{"formula": "cubic Y₂O₃", "case": "Ti substituting for Y, Wyckoff 8a site with 6 O neighbours, mean distance 2.28 Å, chemical potentials set to the elemental phases", "xc": "rev-vdW-DF2 with HSE06 band edges", "remark": "not checked against measurements", "energy of defect formation with the Fermi level at the gap centre [eV]": 1.39, "stable charge state q at midgap E_F [e]": 1}
{"formula": "zinc-blende GaP", "case": "H substituting for P, each chemical potential set to the energy per atom of the pure element", "xc": "rev-vdW-DF2 with HSE06 band edges", "remark": "not checked against measurements", "energy of defect formation with the Fermi level at the gap centre [eV]": 2.95, "stable charge state q at midgap E_F [e]": 0.00}
{"formula": "3C-SiC", "sg": "F-43m", "case": "Be substituting for C, each chemical potential set to the energy per atom of the pure element", "xc": "r2SCAN with HSE06 band edges", "remark": "not checked against measurements", "energy of defect formation with the Fermi level at the gap centre [eV]": 5.62, "stable charge state q at midgap E_F [e]": 1}
{"formula": "alpha-Si₃N₄", "case": "Br substituting for N, 6c Wyckoff site, 3 Si neighbors at an average of 1.73 Å, chemical potentials referenced to the elemental phases (Δμ_i = 0)", "xc": "rev-vdW-DF2 with HSE06 band edges", "remark": "not converged with the cell's size; not checked against measurements", "energy of defect formation with the Fermi level at the gap centre [eV]": 7.10, "stable charge state q at midgap E_F [e]": 0.00}
{"formula": "cadmoselite (CdSe)", "case": "As substituting for Cd, each chemical potential set to the energy per atom of the pure element", "xc": "hybrid DFT (HSE06)", "remark": "not checked against measurements", "energy of defect formation with the Fermi level at the gap centre [eV]": 2.25, "stable charge state q at midgap E_F [e]": 1, "energy of formation for net charge +2 with the electron chemical potential at the VBM [eV]": 1.36, "energy of formation for net charge +1 with the electron chemical potential at the VBM [eV]": 1.46}
{"formula": "HfSiO₄", "sg": "I4₁/amd", "case": "P substituting for Hf, each chemical potential set to the energy per atom of the pure element", "xc": "rev-vdW-DF2 with HSE06 band edges", "remark": "not checked against measurements", "energy of defect formation with the Fermi level at the gap centre [eV]": 9.42, "stable charge state q at midgap E_F [e]": -1}
{"formula": "cubic Sc2O3", "sg": "Ia-3", "case": "interstitial H, with the pure elements as reservoirs", "xc": "rev-vdW-DF2 with HSE06 band edges", "remark": "a lower state may be missing; not checked against measurements", "energy of defect formation with the Fermi level at the gap centre [eV]": 0.35, "stable charge state q at midgap E_F [e]": 1}
{"formula": "tetragonal ZrO₂", "case": "Al substituting for Zr, each chemical potential set to the energy per atom of the pure element", "xc": "rev-vdW-DF2 with HSE06 band edges", "remark": "not checked against measurements", "energy of defect formation with the Fermi level at the gap centre [eV]": 2.77, "stable charge state q at midgap E_F [e]": -1}
{"formula": "α-As₂Te₃", "case": "Si in an interstitial position, each chemical potential set to the energy per atom of the pure element", "xc": "hybrid DFT (HSE06)", "remark": "a lower state may be missing; not checked against measurements", "energy of defect formation with the Fermi level at the gap centre [eV]": 0.73, "stable charge state q at midgap E_F [e]": 2, "energy of formation for net charge +4 with the electron chemical potential at the VBM [eV]": -0.25, "energy of formation for net charge +2 with the electron chemical potential at the VBM [eV]": -0.03}
{"formula": "monoclinic As₂Se₃", "case": "Zn in an interstitial position, each chemical potential set to the energy per atom of the pure element", "xc": "rev-vdW-DF2 with HSE06 band edges", "remark": "a lower state may be missing; not checked against measurements", "energy of defect formation with the Fermi level at the gap centre [eV]": 0.13, "stable charge state q at midgap E_F [e]": 2}
{"formula": "zinc-blende GaAs", "sg": "F-43m", "case": "Nb on Ga's site, with the pure elements as reservoirs", "xc": "rev-vdW-DF2 with HSE06 band edges", "remark": "not checked against measurements", "energy of defect formation with the Fermi level at the gap centre [eV]": 2.13, "stable charge state q at midgap E_F [e]": 0.00}
{"formula": "ScAl₇N₈", "sg": "Cm", "case": "Ta substituting for Sc, ordered alloy, elemental reference states for all atomic chemical potentials", "xc": "hybrid DFT (HSE06)", "remark": "a hybrid suits this metal reservoir poorly; not checked against measurements", "energy of defect formation with the Fermi level at the gap centre [eV]": 1.91, "stable charge state q at midgap E_F [e]": 2, "energy of formation for net charge +2 with the electron chemical potential at the VBM [eV]": -3.47, "energy of formation for net charge +1 with the electron chemical potential at the VBM [eV]": 0.19, "energy of formation for net charge 0 with the electron chemical potential at the VBM [eV]": 4.46, "energy of formation for net charge -1 with the electron chemical potential at the VBM [eV]": 9.61}